Calculated properties

Compound	Symmetry	System	Theory	Remark	Result
Ga3AlP4	P-43m	Bi on Al's site, an ordered alloy	DD-RSH-CAM	spin-orbit coupling matters here, and is left out	charge-state transition level (2+/1+) referenced to the VBM 0.78 eV; charge-state transition level (2+/1+) under the CBM 1.60 eV; charge-state transition level (1+/0) referenced to the VBM 1.33 eV; charge-state transition level (1+/0) under the CBM 1.05 eV
amorphous InGaZnO_x (In/Ga/Zn molar ratio 4/2/3)	-	Ga atom (neighbours O at 1.84 and 1.88 Å; H at 1.56 and 1.67 Å; nearest metal Zn at 2.93 Å; 1.55 Å from the defect) at an O vacancy holding two H (charge 0; as two H on metals; the missing O was bonded to 1 In, 1 Ga and 2 Zn; nearest metals Ga at 1.6 Å, Zn at 1.9 Å, In at 2.5 Å, Zn at 2.7 Å and Zn at 3.4 Å)	r2SCAN ΔSCF	not checked against measurements; a learned potential made the glass	XPS chemical shift ΔE_b of the Ga 2p level relative to its mean in the defect-free film -0.08 eV
a-In-Zn-O (cation ratio In:Zn = 2:1)	-	In atom (bonded to 6 O at 2.12 to 2.30 Å), defect-free, melt-quenched sample 3	r2SCAN with semicore states	such values missed their lab check, which had only other elements; a learned potential made the glass; the sign means little, as η is near 1	C_Q (e²qQ/h) of ¹¹⁵In 176 MHz
GaN(101̄0) surface with every topmost Ga capped by one NH₂ and every topmost N by one H	-	O atom (in O2; bonded to O) of reacted O3 (split into H2NO (with NH2 from the slab, with no bond to the surface) and O2 (on Ga)), surface coverage 1.01 nm⁻²	PBEsol ΔSCF on r2SCAN+rVV10 geometries	not checked against measurements; other products may be lower; less sure, as electrons probably drifted into a level that the hole pulls down	O 1s core-level shift relative to O bonded to 2 O in gas-phase O₃ -10.85 eV
CO* → C* + O* on mixed Ni/Si-terminated NiSi(111) with 8.6 CO/nm² preadsorbed	-	simulation cell of 1.16 nm² in the surface plane	optB88-vdW//rev-vdW-DF2	not checked against measurements; the layer rearranges into a higher form than its reference, and a lower one may exist; the surface itself rearranges	reaction energy with each species adsorbed separately -1.28 eV
In ad-cluster of 5 atoms on Rh(111)	-	before reaction with the surface	RPBE	the same calculation in r2SCAN+rVV10 missed its lab check; the program warned about an electronic state	energy of the heaped or upright form relative to the flat-lying form 0.84 eV
gas-phase ion-pair formation e⁻ + Mo(vtms)(CO)4 → Mo(vtms)(CO)3⁻ (rearranged) + CO⁺ + e⁻	-	vtms: vinyltrimethylsilane	r2SCAN-D4//ωB97X-D3(BJ)	not checked against measurements; a structure keeps a stray imaginary mode	thermodynamic threshold (T = 0 K) 13.73 eV
TMCS/Re(0001) adsorption system with a bare substrate surface	-	molecular adsorption, coverage 0.95 nm⁻²	rev-vdW-DF2	the same calculation in r2SCAN+rVV10 missed its lab check; at best metastable, as a reacted form is lower in r2SCAN+rVV10	ΔE_ads (negative means binding) -0.68 eV
hydroxylated wurtzite ZnO(0001) with a bridging OH density of 5.6 × 10¹⁴ cm⁻²	-	C atom (in C4H10In; bonded to 3 H and C; one of 2 alike) of the adsorbed product of the step O-H* + InEt3 → O-InEt2* + C2H6, surface coverage 0.92 nm⁻²	HSE06 ΔSCF on r2SCAN+rVV10 geometries	not checked against measurements; the slab has an unscreened polarization field; the product may have lower forms	core-level C 1s binding-energy shift (relative to C bonded to 3 H and C in gaseous InEt3) -2.04 eV
interstitial H in amorphous In-Ga-Zn oxide (In:Ga:Zn = 2:3:1)	-	174-atom sample no. 1, Fermi level at the conduction band minimum, against ½H2	HSE06 (relaxed in HSE06)	a learned potential made the glass; the activation energy is too high, to judge by measurements	formation energy of the most stable site plus percolation barrier for migration, charge +1 0.49 eV
a-In-Ga-O (cation ratio In:Ga = 3:1)	-	H atom (of a hydroxyl; nearest O at 0.981 and 1.97 Å; its O has In at 2.29 Å (which has 6 O), In at 2.40 Å (6 O), In at 2.44 Å (6 O)) at interstitial H (charge +1; as a hydroxyl; nearest metals In at 2.5 Å, In at 2.7 Å, In at 2.9 Å, In at 3.2 Å and In at 3.3 Å)	HSE06 on r2SCAN geometries	such values missed their lab check, which had only other elements; a learned potential made the glass	²H quadrupolar coupling constant (C_Q) 0.252 MHz; η (EFG) 0.07
CdS	P63mc	wurtzite structure, in shear on (0001) along [1-100], other stresses relaxed	r²SCAN	-	smallest cadmium–sulfur separation at maximum stress between atoms that were neighbours at zero strain 2.52 Å; maximum Cd–S bond length at peak stress (bonds as defined in the unstrained crystal) 2.63 Å